DFT (LDA) run on wurtzite-structure Al₀.₈₃Sc₀.₁₇N with 8.33% of its cation sites occupied by In, fully relaxed, single Al₃₆Sc₈In₄N₄₈ SQS, single domain (remark: the same calculation in r2SCAN+rVV10 missed its lab check) finished: piezoelectric constant d33 = 11.6 pm/V, piezoelectric constant d31 = -4.6 pm/V, piezoelectric constant d15 = -3.6 pm/V, piezoelectric constant d33,f of a clamped film (along c) = 7.29 pm/V
ωB97X-D3(BJ) run on TaBr₄ + CH₃Br abstraction channel of the gas-phase TaBr₅ + CH₃ reaction finished: Ta-Br distance (reacting bond in the first reactant) = 2.46 Å, Ta-Br Mayer bond order (reacting bond in the first reactant) = 1.15, Hirshfeld charge on the Ta in the first reactant = 0.48 e
rev-vdW-DF2 run on CH₂OH adsorbed on the Ni (111) facet (remark: this method missed its lab check) finished: formation energy (against CH4(g), H2O(g) and H2(g)) = 1.19 eV
LAK on r2SCAN geometries run on a-In–Ga–Zn–O with cation ratio In:Ga:Zn = 1:1:4, O atom (bonded to 1 In and 3 Zn; 3.61 Å from the defect) at interstitial H (charge -1; as a hydroxyl; nearest metals Zn at 2.2 Å, Zn at 2.7 Å, In at 2.7 Å, Zn at 2.7 Å and Zn at 2.8 Å) (remark: such values missed their lab check; a learned potential made the glass; it may ionize in a larger cell; metals trap two of the electrons, and in HSE06 such forms are almost never as stable as charge +1) finished: quadrupole coupling C_Q of ¹⁷O = 3.10 MHz
transition-state theory on rev-vdW-DF2//r2SCAN+rVV10 run on amorphous HfO₂ surface with an OH density of 6.7 nm⁻², reaction OH* + EtOH → OEt* + H2O (EtOH = ethanol), in-plane cell area 1.19 nm², pressure of the gas 10 Pa (remark: this method missed its lab check on sticking probabilities; one patch of a glass that a learned potential made) finished: Arrhenius activation energy of the reaction from the adsorbed state (250 °C) = 0.42 eV, log10 of the rate constant of the reaction from the adsorbed state in s⁻¹ (250 °C) = 9.0, log10 of the reverse rate constant in s⁻¹ (250 °C) = 10.2, log10 of the reaction probability per collision (250 °C) = -0.5
r2SCAN+rVV10 run on clean W(110) surface, surface W atom (bonded to 10 W, and to C and W of the adsorbate; 0.2 Å above the adsorbate-free surface's top heavy atom; one of 3 alike) beside reacted W(CO)6 (split into C5O5W (on W) and CO (on W)), at a coverage of 0.88/nm² (remark: other products may be lower) finished: shortest bond length W-W = 2.71 Å, longest bond length W-W = 3.22 Å, bond length W-C (to the adsorbate) = 1.95 Å, bond length W-W (to the adsorbate) = 3.34 Å
r2SCAN + T-matrix and Boltzmann transport run on zinc-blende InP (F-43m), Ta on In's site, charge +2, no free-carrier scattering (remark: this method missed its lab check on dopants that give free carriers; the defect's scattering is probably a little low) finished: lattice thermal conductivity at 300 K (1e17 defects/cm³) = 64.0 W/(m K), lattice thermal conductivity at 300 K (1e18 defects/cm³) = 62.2 W/(m K), lattice thermal conductivity at 300 K (1e19 defects/cm³) = 50.0 W/(m K), lattice thermal conductivity at 300 K (1e20 defects/cm³) = 24.4 W/(m K), lattice thermal conductivity at 300 K (1e21 defects/cm³) = 10.1 W/(m K)
DFT-r2SCAN run on ordered Hf₀.₅Zr₀.₅O₂ (Pc), C at the O position, polar orthorhombic phase, Hf and Zr in alternate (001) planes, charge +2, at a 4-fold site of O, C1 symmetry, atom: the defect's C, with 2 O, 1 Hf and 2 Zr as neighbours finished: single-atom (Einstein) wavenumber (stiffest axis, with all other atoms held) = 783 cm-1, single-atom (Einstein) wavenumber (middle axis, with all other atoms held) = 712 cm-1, single-atom (Einstein) wavenumber (softest axis, with all other atoms held) = 492 cm-1